We ran r²SCAN on ZrW14Mo (Cmmm) and found that its average Bader volume per Zr atom is 12.2 Å³, its average Bader volume per W atom is 16.5 Å³ and its average Bader volume per Mo atom is 15.5 Å³.

We ran r²SCAN on GaO₆RuSb (P4₂nm, no. 102) and found that its average Bader volume per Ga atom is 7.0 Å³, its average Bader volume per Ru atom is 10.7 Å³, its average Bader volume per Sb atom is 9.1 Å³ and its average Bader volume per O atom is 11.7 Å³.

We ran r²SCAN on Ag₂AuMg₂ (C2/m, no. 12) and found that its average Bader volume per Mg atom is 6.2 Å³, its average Bader volume per Ag atom is 23.5 Å³ and its average Bader volume per Au atom is 28.8 Å³.

We ran r²SCAN+U on FrLiO₄W (I4̄, no. 82) and found that its average Bader volume per Fr atom is 41.6 Å³, its average Bader volume per Li atom is 2.9 Å³, its average Bader volume per W atom is 12.1 Å³ and its average Bader volume per O atom is 19.8 Å³.